First-principles data

Compound  Space group  Functional  Result
tetragonal Ir₆MnW  P4/mmm, #123  r2SCAN  W 5d orbital occupancy per atom 4.8; centre of gravity of the occupied W 5d states with respect to the Fermi energy -3.88 eV; Mn 3d orbital occupancy per atom 5.5; centre of gravity of the occupied Mn 3d states with respect to the Fermi energy -2.92 eV; Ir 5d orbital occupancy per atom 7.9; centre of gravity of the occupied Ir 5d states with respect to the Fermi energy -3.59 eV
cubic CNb₃Ni₃  Fd3̄m, #227  r2SCAN  zz component of the Nb electric-field-gradient tensor in its principal axis system -11.0 ×10²¹ V/m²; electric field gradient asymmetry η at the niobium nucleus 0.21; Nb NQCC (absolute value) 84.9 MHz; frequency of the uppermost Nb NQR line 14.1 MHz; zz component of the C electric-field-gradient tensor in its principal axis system -0.17 ×10²¹ V/m²; electric field gradient asymmetry η at the carbon nucleus 0.00
monoclinic C₁₀H₁₀Br₂Cl₄N₂O₂U  C2/m, #12  r2SCAN+rVV10  calculated bandgap 2.78 eV
orthorhombic Au₅Pd  Cmmm, #65  r2SCAN  K_0 158 GPa
monoclinic Br₈HgPb₂Sn  P2/m, #10  r2SCAN+rVV10  shortest Hg–Br bond length 2.81 Å; shortest Sn–Br bond length 2.95 Å; shortest Pb–Br bond length 3.00 Å
tetragonal AgAu₆Zn₄  I4̄2m, #121  r2SCAN  volume per atom 17.4 Å³/atom
orthorhombic CaGe₃Sr  Cmcm, #63  r2SCAN  volume per atom 25.5 Å³/atom
orthorhombic HgMgSe₂  Pna2₁, #33  r2SCAN+rVV10  m_e* 0.15 m_0